Q: What does r2SCAN+rVV10 give for W3 cluster adsorbed on clean alpha-Al2O3(0001) (lowest-energy geometry found, no chemical reaction with the support) (remark: this method missed its lab check; the flat form isn't level)?
A: The binding energy per atom against isolated adatoms (positive if bound) is 2.31 eV, the energy to detach one atom as an isolated adatom is 4.01 eV, the energy per atom relative to the bulk metal is 3.80 eV and the binding energy per atom against free atoms (positive if bound) is 4.55 eV.

Q: What does rev-vdW-DF2 give for 4-atom Co cluster on the clean buckled-dimer Si(100)-p(2×2) surface (lowest-energy geometry found, no chemical reaction with the support) (remark: the same calculation in r2SCAN+rVV10 missed its lab check; an atom lies within the surface; rests on an intact structure that is metastable against reacting with the surface; its magnetic state differs between methods; the flat form isn't level)?
A: The binding energy per atom against isolated adatoms (positive if bound) is 0.24 eV, the energy to detach one atom as an isolated adatom is 1.14 eV, the energy per atom relative to the bulk metal is 0.59 eV, the binding energy per atom against free atoms (positive if bound) is 4.58 eV and the energy to split into adsorbed clusters of 2 and 2 atoms is 1.28 eV.

Task: estimate the HSE06+D3(BJ)//r2SCAN+rVV10 result for Cu_6 on low-temperature (α) cristobalite SiO2(101), 4.9 Cl·nm⁻² (lowest-energy geometry found, no chemical reaction with the support) (remark: the same calculation in r2SCAN+rVV10 missed its lab check).
Answer: binding energy per atom against isolated adatoms (positive if bound) 1.57 eV and binding energy per atom against free atoms (positive if bound) 1.85 eV

Task: estimate the r2SCAN+rVV10 result for an adsorbed Bi 3-mer on O-modified Ru(0001) (2×2 adlayer, θ = 1/4, hcp threefold sites) (lowest-energy geometry found, no chemical reaction with the support) (remark: this method missed its lab check; the slab's magnetism may be an artefact).
Answer: binding energy per atom against isolated adatoms (positive if bound) -0.04 eV, energy to detach one atom as an isolated adatom 0.14 eV and binding energy per atom against free atoms (positive if bound) 3.69 eV

Q: What does HSE06+D3(BJ)//r2SCAN+rVV10 give for the Cu cluster of 6 atoms on β-Si3N4(10-10) carrying 4.5 NH2/nm² and 4.5 NH/nm² (lowest-energy geometry found, no chemical reaction with the support) (remark: the same calculation in r2SCAN+rVV10 missed its lab check; may include a change of the surface itself)?
A: The binding energy per atom against isolated adatoms (positive if bound) is 1.25 eV.

Q: What does GGA-PBEsol give for W_6 on θ-TaN(0001) terminated by 1 ML NH at the next N sites (lowest-energy geometry found, no chemical reaction with the support) (remark: the same calculation in r2SCAN+rVV10 missed its lab check; a larger cell may hold a lower, longer shape; rests on an intact structure that is metastable against reacting with the surface; an idealized termination)?
A: The binding energy per atom against isolated adatoms (positive if bound) is 1.16 eV, the energy to detach one atom as an isolated adatom is 1.57 eV, the energy per atom relative to the bulk metal is 2.90 eV, the binding energy per atom against free atoms (positive if bound) is 6.24 eV, the energy to split into adsorbed clusters of 4 and 2 atoms is 1.98 eV and the energy to split into adsorbed clusters of 3 and 3 atoms is 2.12 eV.

Task: estimate the r2SCAN+rVV10 result for 6-atom Cu cluster on the TiN(111) surface terminated with a monolayer of F substituting for the next N layer (lowest-energy geometry found, no chemical reaction with the support) (remark: this method missed its lab check; an idealized termination).
Answer: binding energy per atom against isolated adatoms (positive if bound) 2.01 eV, energy to detach one atom as an isolated adatom 2.84 eV, energy per atom relative to the bulk metal 1.92 eV, binding energy per atom against free atoms (positive if bound) 2.22 eV, energy to split into adsorbed clusters of 4 and 2 atoms 2.98 eV and energy to split into adsorbed clusters of 3 and 3 atoms 3.24 eV

Q: What does GGA-PBEsol give for Sb_6 on single-layer MoS2 (lowest-energy geometry found, no chemical reaction with the support) (remark: the same calculation in r2SCAN+rVV10 missed its lab check)?
A: The binding energy per atom against isolated adatoms (positive if bound) is 2.18 eV, the energy to detach one atom as an isolated adatom is 2.77 eV, the binding energy per atom against free atoms (positive if bound) is 2.65 eV, the energy to split into adsorbed clusters of 4 and 2 atoms is 1.47 eV and the energy to split into adsorbed clusters of 3 and 3 atoms is 2.77 eV.

Task: estimate the rev-vdW-DF2 result for a 4-atom Ag cluster on bare GaN(10-10) (lowest form found, unreacted with the surface) (remark: the same calculation in r2SCAN+rVV10 missed its lab check).
Answer: binding energy per atom against isolated adatoms (positive if bound) 0.61 eV, energy to detach one atom as an isolated adatom 0.84 eV, energy per atom relative to the bulk metal 0.70 eV, binding energy per atom against free atoms (positive if bound) 2.07 eV and energy to split into adsorbed clusters of 2 and 2 atoms 0.40 eV

Q: What does r2SCAN+rVV10 give for a 4-atom Sn cluster on Ta(110) (lowest form found, unreacted with the surface) (remark: this method missed its lab check)?
A: The binding energy per atom against isolated adatoms (positive if bound) is 0.33 eV, the energy to detach one atom as an isolated adatom is 0.61 eV, the binding energy per atom against free atoms (positive if bound) is 4.66 eV and the energy to split into adsorbed clusters of 2 and 2 atoms is 0.67 eV.

Q: What does r2SCAN+rVV10 give for Pd_2/m-HfO2(-111) (clean surface) (lowest-energy geometry found, no chemical reaction with the support) (remark: this method missed its lab check)?
A: The binding energy per atom against isolated adatoms (positive if bound) is 0.17 eV, the energy to detach one atom as an isolated adatom is 0.34 eV and the binding energy per atom against free atoms (positive if bound) is 2.55 eV.

Task: estimate the r2SCAN+rVV10 result for Pd_4 on single-layer WSe2 (lowest-energy geometry found, no chemical reaction with the support) (remark: this method missed its lab check).
Answer: binding energy per atom against isolated adatoms (positive if bound) 0.34 eV, energy to detach one atom as an isolated adatom 0.68 eV, binding energy per atom against free atoms (positive if bound) 2.59 eV and energy to split into adsorbed clusters of 2 and 2 atoms 1.10 eV

Task: estimate the r2SCAN+rVV10 result for a 5-atom ruthenium nucleus on the clean RuO2(110) surface (lowest-energy geometry found, no chemical reaction with the support) (remark: this method missed its lab check; the slab's magnetism may be an artefact).
Answer: binding energy per atom against isolated adatoms (positive if bound) 1.40 eV, energy to detach one atom as an isolated adatom 1.46 eV, energy per atom relative to the bulk metal 1.69 eV and binding energy per atom against free atoms (positive if bound) 4.98 eV

Q: What does r2SCAN+rVV10 give for a cluster of 6 copper atoms on the molybdenum (110) surface with half a monolayer of oxygen ordered (2×1) in threefold hollow sites (lowest-energy geometry found, no chemical reaction with the support) (remark: this method missed its lab check; a larger cell may hold a lower, longer shape)?
A: The binding energy per atom against isolated adatoms (positive if bound) is 0.33 eV, the energy to detach one atom as an isolated adatom is 0.41 eV, the energy per atom relative to the bulk metal is 0.80 eV, the binding energy per atom against free atoms (positive if bound) is 3.34 eV and the energy to split into adsorbed clusters of 3 and 3 atoms is 0.28 eV.